Calculated properties

r2SCAN+rVV10 predicts that the (100) surface plane of avogadrite (potassium fluoborate) (13.0-Å-thick slab) has an ionization potential (IP) of 8.41 eV.